Computed values

compound; case; theory; remark; surface energy [J/m²]
(010) facet of nonpolar orthorhombic HfO2 (Pbcn); with H2O at Δμ = -1.0 eV (relative to the free molecule, 0 K), most stable termination located; r²SCAN+rVV10; this method missed its lab check; 1.16